First-principles data

HSE06 ΔSCF on r2SCAN geometries predicts that an O atom (neighbours Ga at 1.81 Å (which has 4 O), Zn at 1.98 Å (4 O), In at 2.14 Å (5 O); 3.23 Å from the defect) at an O vacancy holding one H (charge -1; as H on metal; the missing O was bonded to 2 In and 1 Ga; nearest metals Ga at 1.6 Å, In at 2.3 Å, Ga at 3.3 Å, In at 3.6 Å and In at 3.7 Å) in low-density a-InGaZnO4 (ρ = 4.75 g/cm³) (remark: not checked against measurements; a learned potential made the glass; metals trap two of the electrons, and in HSE06 such forms are almost never as stable as charge +1; without the cell's charged background, about 0.2 eV higher per unit of positive charge) has an O 1s XPS binding energy shift vs. the mean over O atoms in the defect-free film of -0.52 eV.
r2SCAN ΔSCF on r2SCAN+rVV10 geometries gives an O atom (in CH2O2; bonded to H and C; donating an H bond to O) of reacted HCOOH (turned into C2H5O2 (with CH3 from the slab, on Si)) on amorphous SiO2 with 2.1 OSiMe3 and 2.1 OH per nm² (coverage 0.69 per nm²) (remark: not checked against measurements; one small patch, and a learned potential made the glass; the surface is metastable, as it has a lower form; other products may be lower) a ΔBE(O 1s) vs. O bonded to H and C in HCOOH(g) of -3.36 eV, an initial-state part of the O 1s shift (relative to O bonded to H and C in gaseous HCOOH) of -2.18 eV and a final-state (screening) part of the O 1s shift (relative to O bonded to H and C in gaseous HCOOH) of -1.18 eV.